We ran PET-OMat-S (machine-learned potential) on trigonal BiIn₂Au₂ in P3m1, No. 156 and found that its elastic constant C44 is 4.42 GPa, its Poisson's ratio (Hill average) is 0.445, its longitudinal speed of sound in a polycrystal is 2.251 km/s, its transverse speed of sound in a polycrystal is 0.709 km/s and its elastic Debye temperature is 81.26 K.